Simulation summary

We ran DFT-LDA on Sc$_2$SN [P4/mmm] (remark: doubtful: the cell and its end members may not have kept one structure) and found that its energy of mixing from ScS and ScN in the Fm-3m structure is 304.8 meV/atom.